With r2SCAN+rVV10, we obtain for the reaction Mo(CO)6 → Mo(CO)5* + CO on AlN(0001), with NH2 on three in four of the top Al atoms and NH3 on the rest (1.00 nm² cell) (remark: this method missed its lab check on barriers; the polar slab has an unscreened field) a barrier height measured from the adsorbed state of 1.41 eV and a transition-state energy referenced to the reactants at infinite separation of 0.95 eV.
Calculations on the etch step (*N)2SiF2 + H2O(g) → (*N)SiF2(OH) + *NH (H2O breaking the Si-N back bond; once the site has reacted with 1 HF) on a-Si₃N₄ surface at coverages of 4.3 nm⁻² for NH₂ and 4.3 nm⁻² for NH (site: Si, initial bonds: F 1.59 Å, F 1.61 Å, N 1.73 Å, N 1.75 Å, bond broken: 1.73 Å, cell area: 1.16 nm²) with RPBE//r2SCAN+rVV10 (remark: r2SCAN+rVV10 missed its lab check on barriers; its edge-sharing tetrahedra may be unusually reactive; one patch of a glass that a learned potential made; one site of one small amorphous model; the surface is metastable, as it has a lower form) yield a barrier height ΔE‡ above the adsorbed pre-reaction complex of 1.69 eV, a ΔE‡ measured from the separated reactants of 1.66 eV and a back-reaction barrier of 0.43 eV.
With HSE06-D3(BJ)//r2SCAN+rVV10, we obtain for the etch step (*O)SiF3 + HF(g) → *OH + SiF4(g) (HF breaking the last Si-O back bond, with a neighbouring group of the surface as the proton's relay; once the site has reacted with 2 HF) on α-cristobalite SiO2(101) with 4.9 single silanols per nm² (1.63 nm² cell) (remark: r2SCAN+rVV10 missed its lab check on barriers) a barrier height measured from the adsorbed state of 1.78 eV, an energy of the TS referenced to the separated reactants of 1.12 eV and a reverse barrier height referenced to the adsorbed products of 1.53 eV.
With optB88-vdW//r2SCAN+rVV10, we obtain for the reaction O-H* + Ru(EtCp)(dmpd) → O-Ru(EtCp)* + Hdmpd (Ru(EtCp)(dmpd) = (2,4-dimethylpentadienyl)(ethylcyclopentadienyl)ruthenium) on a-HfO₂ (6.7 OH/nm²) (simulation cell cross-section 1.19 nm²) (remark: r2SCAN+rVV10 missed its lab check on barriers; one patch of a glass that a learned potential made) a barrier height measured from the adsorbed state of 1.20 eV and a transition-state energy referenced to the reactants at infinite separation of -0.30 eV.
Calculations on the reaction Cl* + H* → HCl(g) (recombinative desorption) at neighbouring atoms of two dimers in one row (Ge-Cl and Ge-H) on otherwise clean Si(001)-2×1 (2.36 nm² cell) with HSE06-D3(BJ)//r2SCAN+rVV10 (remark: r2SCAN+rVV10 missed its lab check on barriers; a state with two lone dangling bonds may have a lower, spin-polarized form) yield an activation energy of 1.37 eV, an Eb,rev referenced to the adsorbed products of 0.02 eV and an overall energy barrier including desorption (largest rise from any state to a later one) of 1.77 eV.
Calculations on the etch step *NbF3 + *F → NbF4(g) (the Nb is an adatom, and takes F from the terrace) on Nb(110) with 3.3 F per nm² on its terrace (1.23 nm² cell) with RPBE//r2SCAN+rVV10 (remark: not checked against measurements; a higher saddle may lie on the way; the initial surface has a lower form) yield an activation energy of 0.28 eV.
With rev-vdW-DF2//r2SCAN+rVV10, we obtain for the reaction Ru(dmbd)(CO)3 → Ru(dmbd)(CO)2* + CO* (dissociative adsorption; dmbd = 2,3-dimethylbutadiene) on uncovered Co(0001) surface (periodic surface cell, 0.84 nm²) (remark: r2SCAN+rVV10 missed its lab check on barriers) a ΔE‡ (from the adsorbed state) of 0.12 eV, an apparent barrier referenced to separated reactants of -2.44 eV, a reverse barrier height Eb,rev of 0.60 eV and an overall barrier height, largest energy difference between any state and a later, higher one of 0.12 eV.
Calculations on the reaction C3H9OSi* + H2 → C3H10OSi + H* at a full inhibitor layer of hexamethyldisilazane (bound by SiMe3(NHSiMe3) + H* → SiC3H9* + SiC3H11N; 2.7 per nm²) on a-Al₂O₃ (7.2 OH/nm²) (simulation cell cross-section 1.11 nm²) with rev-vdW-DF2//r2SCAN+rVV10 (remark: r2SCAN+rVV10 missed its lab check on layers' densities and losses; one patch of a glass that a learned potential made; the slab has a lower form) yield a barrier height measured from the adsorbed state of 1.67 eV, a transition-state energy referenced to the reactants at infinite separation of 1.62 eV, a ΔE, separated reactants → adsorbed products of 0.99 eV, an energy of the separated products relative to the separated reactants of 2.08 eV and a desorption energy E_des of the gas-phase product of 1.09 eV.
Calculations on the reaction SiH2Br2(g) → SiH2Br* + Br* (dissociative adsorption) at two bonded surface atoms (bare Si and bare Si) on H-terminated Si(110) (except at the reaction site) (slab area 1.25 nm² per cell) with HSE06-D3(BJ)//r2SCAN+rVV10 with a CCSD(T) cluster correction (remark: r2SCAN+rVV10 missed its lab check on barriers) yield an intrinsic activation energy (adsorbed state to transition state) of 0.05 eV, an E(TS) − E(separated reactants) of -0.47 eV, an energy barrier in the reverse direction of 2.21 eV and a largest energy rise from any state to any later state along the reaction coordinate of 0.05 eV.
Calculations on the reaction Al(CH3)3(g) → Al(CH3)2* + CH3* (dissociative adsorption; Al(CH3)2 goes to the N rest atom and CH3 to the Ga adatom) at an adatom and the nearest rest atom (bare Ga and bare N) on bare GaN(0001̄)-2×2 surface with Ga adatoms (periodic surface cell, 1.05 nm²) with HSE06-D3(BJ)//r2SCAN+rVV10 (remark: r2SCAN+rVV10 missed its lab check on barriers; a barrierless path may exist) yield a ΔE‡ (from the adsorbed state) of 0.01 eV, an apparent barrier referenced to separated reactants of -3.16 eV and a reverse barrier height Eb,rev of 1.04 eV.
Calculations on the reaction Mo(NMe2)4 → Mo(NMe2)3* + NMe2* (Mo(NMe2)4 = tetrakis(dimethylamido)molybdenum) at a full inhibitor layer of butanethiol (bound by BuSH → C4H9S* + ½ H2; 5.9 per nm²), less one molecule per cell, on bare Mo(110) (1.54 nm² cell) with rev-vdW-DF2//r2SCAN+rVV10 (remark: not checked against measurements; from a constrained structure, not a true saddle; its electronic state is in doubt) yield a barrier height measured from the adsorbed state of 6.38 eV.
With RPBE//r2SCAN+rVV10, we obtain for the reaction Cl* + H* → HCl(g) (recombinative desorption) at neighbouring atoms of two dimers in one row (Si-Cl and Si-H) on H-passivated Si(001)-2×1, except at the reaction site, with a single subsurface As atom just below that site (periodic surface cell, 2.36 nm²) (remark: r2SCAN+rVV10 missed its lab check on barriers) an activation energy of 1.77 eV, an Eb,rev referenced to the adsorbed products of 0.09 eV and an overall energy barrier including desorption (largest rise from any state to a later one) of 1.77 eV.
With r2SCAN+rVV10, we obtain for the reaction CH3(g) + H* → CH4(g) (abstraction by a radical) at a surface Si atom on H-terminated 4H-SiC(112̄0) (periodic surface cell, 1.07 nm²) (remark: this method missed its lab check on barriers) a ΔE‡ (from the adsorbed state) of 0.20 eV, an apparent barrier referenced to separated reactants of 0.07 eV, an Eb,rev referenced to the adsorbed products of 0.98 eV and an overall energy barrier including desorption (largest rise from any state to a later one) of 0.20 eV.
Calculations on the reaction Mo(CO)6 → Mo(CO)5* + CO on amorphous Ta2O5 with 4.7 OH per nm² (1.27 nm² cell) with r2SCAN+rVV10 (remark: this method missed its lab check on barriers; one patch of a glass that a learned potential made; the slab has a lower form) yield a barrier height measured from the adsorbed state of 1.24 eV and a transition-state energy referenced to the reactants at infinite separation of 0.42 eV.
With rev-vdW-DF2//r2SCAN+rVV10, we obtain for the etch step *AsH + HCl(g) → Cl (on 2 Ga) + *AsH-H (HCl splitting its H-Cl bond) on GaAs(100)-(2×2), ending in As dimers with one H each (1.28 nm^2 surface supercell) (remark: not checked against measurements) a barrier height measured from the adsorbed state of 0.78 eV, an energy of the TS referenced to the separated reactants of 0.50 eV, a transition-state energy relative to the final state, ETS − EFS of 1.19 eV and a maximum energy climb along the reaction path, from any state to a later one of 0.78 eV.
Calculations on the reaction EtOH → C2H5O* + H* (by C-H scission, on the surface's metal atoms; EtOH = ethanol) on bare TiN(100) (1.16 nm² cell) with optB88-vdW//r2SCAN+rVV10 (remark: r2SCAN+rVV10 missed its lab check on barriers) yield a barrier height measured from the adsorbed state of 1.79 eV and a transition-state energy referenced to the reactants at infinite separation of 0.93 eV.
Calculations on the reaction O-H* + MoO2(acac)2 → O-MoO(OH)(acac)2* (MoO2(acac)2 = bis(acetylacetonato)dioxomolybdenum) on OH-terminated a-MoO₃ (4.1 OH/nm²) as a model for molybdenum native oxide (simulation cell cross-section 1.46 nm²) with HSE06-D3(BJ)//r2SCAN+rVV10 (remark: r2SCAN+rVV10 missed its lab check on barriers; from a constrained structure, not a true saddle; one patch of a glass that a learned potential made) yield a barrier height measured from the adsorbed state of 0.86 eV and a transition-state energy referenced to the reactants at infinite separation of -0.81 eV.
With rev-vdW-DF2//r2SCAN+rVV10, we obtain for the reaction H* + H* → H2(g) (recombinative desorption) at the two atoms of one dimer (Si-H and Si-H) on H/Si(001)-(2×1) with one subsurface Ga atom under the active site (periodic surface cell, 2.36 nm²) (remark: r2SCAN+rVV10 missed its lab check on barriers) an activation energy of 2.01 eV and an Eb,rev referenced to the adsorbed products of 0.69 eV.
With rev-vdW-DF2//r2SCAN+rVV10, we obtain for the reaction Ru(EtCp)(dmpd) → Ru(dmpd)* + EtCp* (Ru(EtCp)(dmpd) = (2,4-dimethylpentadienyl)(ethylcyclopentadienyl)ruthenium) on clean (110) surface of tungsten (simulation cell cross-section 1.13 nm²) (remark: r2SCAN+rVV10 missed its lab check on barriers; a higher saddle may lie on the way; crowded by its periodic images; the adsorbed molecule has a nearly broken bond; the saddle may be that of another motion) a barrier height measured from the adsorbed state of 1.03 eV.
With r2SCAN+rVV10, we obtain for the reaction MeSO3H → CH3O3S* + H* (by C-H scission; MeSO3H = methanesulfonic acid) on clean (111) surface of copper (simulation cell cross-section 0.88 nm²) (remark: this method missed its lab check on barriers) a barrier height measured from the adsorbed state of 1.42 eV and a transition-state energy referenced to the reactants at infinite separation of 0.71 eV.
Calculations on the reaction NH3(g) + CH3* → NH2* + CH4(g) (exchange with a surface group; the molecule's H atom bonds to the surface group's C atom, and the rest of the molecule stays on the surface) at a surface Ga atom on otherwise unpassivated Al₀.₂₅Ga₀.₇₅N(101̄0) surface (H on an adjacent N, 1.29 nm² surface cell) with rev-vdW-DF2//r2SCAN+rVV10 (remark: not checked against measurements; a higher saddle may lie on the way; one random arrangement of the alloy; the barrier may be largely the molecule's release from another site; the saddle covers only a later part of the step) yield a ΔE‡ (from the adsorbed state) of 1.46 eV, an apparent barrier referenced to separated reactants of -0.07 eV and an Eb,rev referenced to the adsorbed products of 0.55 eV.
With r2SCAN+rVV10, we obtain for the etch step (*Ge)2(*GeH)GeH + HF(g) + H2O(g) → (*Ge)(*GeH)GeHF + *GeH + H2O(g) (HF breaking the Ge-Ge back bond, with H2O as the proton's relay) on (2×1)-reconstructed Ge(100) surface with each dimer atom capped by a single H (supercell cross-section 1.28 nm²) (remark: this method missed its lab check on barriers) a barrier height ΔE‡ above the adsorbed pre-reaction complex of 1.82 eV, a ΔE‡ measured from the separated reactants of 0.97 eV and a reverse activation barrier with respect to the adsorbed final state of 1.08 eV.